Relaxed structures from a DFT study of a free-standing (100) film of 6 cation layers cut from cubic (fluorite, Fm-3m) CeO2; with 3 H2O taken up on each face per 29 Å² cell

They can include metastable forms, forms that only their symmetry keeps from distorting, and reference structures, such as a clean host or a free molecule. Many lattices were held, and may come from another functional. Learned potentials proposed many of the starting structures, and made any amorphous part.

A film (12 Ce, 12 H and 30 O atoms), relaxed in r2SCAN+rVV10:
54
Lattice="5.4268 0 0 0 5.4268 0 0 0 35.9" pbc="T T F"
H 1.651 0.494 6.982
O 0.96 0.235 7.597
H 0.975 0.921 8.306
H 4.281 3.893 8.953
H 1.536 4.525 8.966
H 0.235 2.428 9.753
H 2.951 0.226 9.854
O 0.929 1.731 9.88
O 4.471 3.65 9.866
O 1.755 4.445 9.916
O 3.646 0.923 9.971
Ce 2.706 2.675 11.146
Ce 5.418 5.42 11.183
O 1.417 1.294 12.518
O 1.333 4.011 12.511
O 4.046 4.084 12.493
O 4.132 1.384 12.553
Ce 0.017 2.697 13.88
Ce 2.73 5.406 13.876
O 1.37 1.342 15.23
O 4.082 1.335 15.249
O 4.09 4.05 15.224
O 1.377 4.057 15.234
Ce 2.73 2.695 16.591
Ce 0.016 5.412 16.591
O 1.372 1.34 17.942
O 1.372 4.054 17.95
O 4.086 4.056 17.944
O 4.086 1.343 17.957
Ce 0.018 2.698 19.305
Ce 2.729 5.412 19.305
O 1.379 1.346 20.649
O 4.091 1.337 20.673
O 1.371 4.058 20.665
O 4.083 4.05 20.661
Ce 2.734 2.697 22.02
Ce 0.016 5.411 22.016
O 1.33 1.295 23.344
O 4.057 1.382 23.404
O 1.419 4.01 23.378
O 4.129 4.095 23.384
Ce 2.72 0.01 24.713
Ce 0.038 2.721 24.75
O 1.791 1.782 25.925
O 4.491 0.955 26.03
H 2.488 2.476 26.043
O 3.695 3.672 25.98
O 0.982 4.499 26.016
H 0.285 5.192 26.143
H 4.246 1.145 26.943
H 3.617 3.895 26.928
H 1.794 4.464 27.587
O 2.483 4.485 28.294
H 2.224 3.802 28.918
